Computed values

Compound & Functional & Remark & Energy of the triplet relative to the broken-symmetry singlet [kJ/mol] \\
\hline
gaseous Co(CO)3(NO) & ωB97M-V//PBE0-D3(BJ) & spin-contaminated & 85.3 \\